Compound; Case; Theory; Remark; Result
methylated amorphous SiO2 (a model of SiOCH), with 2.8 Si-CH3 and 1.4 OH per nm²; "reaction O-H* + Ru(C6H6)(chd) → O-Ru(C6H6)(chd·H)* (Ru(C6H6)(chd) = (benzene)(1,3-cyclohexadiene)ruthenium) at a full inhibitor layer of bis(dimethylamino)dimethylsilane (bound by SiMe2(NMe2)2 + H* → SiC4H12N* + C2H7N; 0.7 per nm²), 1.45 nm² cell"; rev-vdW-DF2//r²SCAN+rVV10; "not checked against measurements; a spectator ligand has slipped on or left its metal; one patch of a glass that a learned potential made; the slab may have a lower form"; "transition-state energy referenced to the reactants at infinite separation 1.56 eV; barrier height measured from the adsorbed state 2.17 eV; transition-state destabilization by the inhibitor (positive if raised), inhibited minus uninhibited surface at their respective best sites 1.27 eV"
amorphous Si₃N₄ film surface with NH₂ and NH site densities of 4.3 and 4.3 nm⁻², respectively; "reaction [C7H5O2]* + MoCl5 → Cl* + [C7H5O2]MoCl4 at a full inhibitor layer of benzoic acid (bound by PhCOOH + NH2* → C7H5O2* + NH3; 4.3 per nm²), less one molecule per cell,, 1.16 nm² of surface per supercell"; rev-vdW-DF2//r²SCAN+rVV10; "not checked against measurements; its edge-sharing tetrahedra may be unusually reactive; one patch of a glass that a learned potential made; the slab has a lower form"; "transition-state energy referenced to the reactants at infinite separation 1.54 eV; barrier height measured from the adsorbed state 2.15 eV; ΔE_rxn (separated reactants → adsorbed products) -0.23 eV; reaction energy to the fully separated products, referenced to the separated reactants 0.13 eV"
clean (0001) facet of Ru; "reaction Ru(dmbd)(CO)3 → C9H9O3Ru* + H* (by C-H scission; Ru(dmbd)(CO)3 = tricarbonyl(2,3-dimethylbutadiene)ruthenium) at a full inhibitor layer of (dimethylamino)trimethylsilane (bound by SiMe3(NMe2) → SiC5H14N* + ½ H2; 1.9 per nm²), 1.57 nm² of surface per supercell"; rev-vdW-DF2//r²SCAN+rVV10; "not checked against measurements; the inhibitors move aside, over an unknown barrier"; "transition-state energy referenced to the reactants at infinite separation 0.90 eV; barrier height measured from the adsorbed state 1.35 eV; transition-state destabilization by the inhibitor (positive if raised), inhibited minus uninhibited surface at their respective best sites 4.08 eV; ΔE_rxn (separated reactants → adsorbed products) 0.14 eV"
amorphous Al₂O₃ surface bearing 7.2 OH groups per nm²; "reaction [C5H9O2]* + Mo(CO)6 → [C5H9O2]Mo(CO)5* + CO at a full inhibitor layer of pivalic acid (bound by tBuCOOH + OH* → C5H9O2* + H2O; 3.6 per nm²), less one molecule per cell,, 1.11 nm² of surface per supercell"; rev-vdW-DF2//r²SCAN+rVV10; "not checked against measurements; one patch of a glass that a learned potential made; the slab has a lower form"; "transition-state energy referenced to the reactants at infinite separation 1.40 eV; barrier height measured from the adsorbed state 1.84 eV; ΔE_rxn (separated reactants → adsorbed products) 0.87 eV; reaction energy to the fully separated products, referenced to the separated reactants 1.23 eV"